PdBr2 (Pnnm) | HSE06+D3 | net magnetic moment 0.0 μB/atom
CaLiSb (Pnma, orthorhombic) | r²SCAN+rVV10 | net magnetic moment 0.0 μB/atom